{"formula": "gaseous IrH(CO)2", "case": "name: dicarbonylhydridoiridium", "xc": "ωB97M-V//ωB97X-D3(BJ)", "Ir 5d component of the MO emptied upon vertical ionization [%]": 75, "Ir 6s component of the MO emptied upon vertical ionization [%]": 18, "√⟨r²⟩ of the orbital emptied upon vertical ionization [Å]": 1.3}
{"formula": "gaseous IrH(PF3)", "case": "name: hydrido(trifluorophosphine)iridium", "xc": "ωB97M-V//ωB97X-D3(BJ)", "Ir 5d component of the MO emptied upon vertical ionization [%]": 76, "Ir 6s component of the MO emptied upon vertical ionization [%]": 20, "√⟨r²⟩ of the orbital emptied upon vertical ionization [Å]": 1.3}
{"formula": "gaseous IrClBr3", "case": "name: tribromochloroiridium", "xc": "ωB97M-V//ωB97X-D3(BJ)", "remark": "a ground state's spin is unsure; spin-contaminated", "Ir 5d component of the MO emptied upon vertical ionization [%]": 45, "Br 4p component of the MO emptied upon vertical ionization [%]": 37, "Cl 3p component of the MO emptied upon vertical ionization [%]": 16, "√⟨r²⟩ of the orbital emptied upon vertical ionization [Å]": 2.0}
{"formula": "gaseous Ir(OMe)", "case": "name: methoxoiridium", "xc": "ωB97M-V//ωB97X-D3(BJ)", "remark": "not a one-electron transition, so may not be a spectrum's first strong band", "Ir 5d component of the MO emptied upon vertical ionization [%]": 100, "√⟨r²⟩ of the orbital emptied upon vertical ionization [Å]": 1.0}
{"formula": "gaseous IrH2Cl", "case": "name: chlorodihydridoiridium", "xc": "ωB97M-V//ωB97X-D3(BJ)", "Ir 5d component of the MO emptied upon vertical ionization [%]": 74, "Cl 3p component of the MO emptied upon vertical ionization [%]": 25, "√⟨r²⟩ of the orbital emptied upon vertical ionization [Å]": 1.5}
{"formula": "gaseous IrF(CO)3", "case": "name: tricarbonylfluoroiridium", "xc": "ωB97M-V//ωB97X-D3(BJ)", "Ir 5d component of the MO emptied upon vertical ionization [%]": 79, "Ir 6s component of the MO emptied upon vertical ionization [%]": 18, "√⟨r²⟩ of the orbital emptied upon vertical ionization [Å]": 1.2}
{"formula": "gaseous IrCl(CO)2", "case": "name: dicarbonylchloroiridium", "xc": "ωB97M-V//ωB97X-D3(BJ)", "Ir 5d component of the MO emptied upon vertical ionization [%]": 76, "Ir 6s component of the MO emptied upon vertical ionization [%]": 20, "√⟨r²⟩ of the orbital emptied upon vertical ionization [Å]": 1.2}
{"formula": "gaseous Ir(acac)(C4H6)", "case": "name: (acetylacetonato)(butadiene)iridium", "xc": "ωB97M-V//ωB97X-D3(BJ)", "Ir 5d component of the MO emptied upon vertical ionization [%]": 85, "Ir 6s component of the MO emptied upon vertical ionization [%]": 9, "√⟨r²⟩ of the orbital emptied upon vertical ionization [Å]": 1.2}
{"formula": "gaseous Ir(O)H", "case": "name: hydridooxoiridium", "xc": "ωB97M-V//ωB97X-D3(BJ)", "Ir 5d component of the MO emptied upon vertical ionization [%]": 69, "Ir 6s component of the MO emptied upon vertical ionization [%]": 25, "√⟨r²⟩ of the orbital emptied upon vertical ionization [Å]": 1.3}
{"formula": "gaseous IrH2", "case": "name: iridium dihydride", "xc": "ωB97M-V//ωB97X-D3(BJ)", "Ir 5d component of the MO emptied upon vertical ionization [%]": 100, "√⟨r²⟩ of the orbital emptied upon vertical ionization [Å]": 1.1}
{"formula": "gaseous IrH2F2", "case": "name: difluorodihydridoiridium", "xc": "ωB97M-V//ωB97X-D3(BJ)", "Ir 5d component of the MO emptied upon vertical ionization [%]": 71, "F 2p component of the MO emptied upon vertical ionization [%]": 29, "√⟨r²⟩ of the orbital emptied upon vertical ionization [Å]": 1.3}
{"formula": "gaseous Ir(SiH3)(CO)4", "case": "name: tetracarbonyl(silyl)iridium", "xc": "ωB97M-V//ωB97X-D3(BJ)", "Ir 5d component of the MO emptied upon vertical ionization [%]": 47, "C 2p component of the MO emptied upon vertical ionization [%]": 19, "O 2p component of the MO emptied upon vertical ionization [%]": 15, "C 2s component of the MO emptied upon vertical ionization [%]": 12, "share of the vertical-ionization hole orbital not accounted for by the isolated atoms' occupied shells [%]": 5, "√⟨r²⟩ of the orbital emptied upon vertical ionization [Å]": 1.8}
{"formula": "gaseous IrF2(OH)", "case": "name: difluoro(hydroxo)iridium", "xc": "ωB97M-V//ωB97X-D3(BJ)", "Ir 5d component of the MO emptied upon vertical ionization [%]": 73, "Ir 6s component of the MO emptied upon vertical ionization [%]": 18, "O 2p component of the MO emptied upon vertical ionization [%]": 5, "√⟨r²⟩ of the orbital emptied upon vertical ionization [Å]": 1.2}
{"formula": "gaseous Ir(PF3)2", "case": "name: bis(trifluorophosphine)iridium", "xc": "ωB97M-V//ωB97X-D3(BJ)", "Ir 5d component of the MO emptied upon vertical ionization [%]": 46, "P 3s component of the MO emptied upon vertical ionization [%]": 19, "P 3p component of the MO emptied upon vertical ionization [%]": 18, "F 2p component of the MO emptied upon vertical ionization [%]": 8, "share of the vertical-ionization hole orbital not accounted for by the isolated atoms' occupied shells [%]": 9, "√⟨r²⟩ of the orbital emptied upon vertical ionization [Å]": 1.8}
{"formula": "gaseous IrMe(CO)2", "case": "name: dicarbonyl(methyl)iridium", "xc": "ωB97M-V//ωB97X-D3(BJ)", "Ir 5d component of the MO emptied upon vertical ionization [%]": 75, "Ir 6s component of the MO emptied upon vertical ionization [%]": 19, "C 2p component of the MO emptied upon vertical ionization [%]": 5, "√⟨r²⟩ of the orbital emptied upon vertical ionization [Å]": 1.3}